First-principles data

## 4H-SiC(0001̄) surface with every top C atom bearing one H, once 1.0 O/nm² have been adsorbed, reaction O(g) → O(surface), A = 0.98 nm² per surface cell
RPBE//r2SCAN+rVV10 results
remark: r2SCAN+rVV10 missed its lab check on metals; a rebuilt layer, which a real surface needn't reach; on the hexagonally stacked one of this polytype's two terraces
mean energy of reaction for building up this coverage from zero: -4.44 eV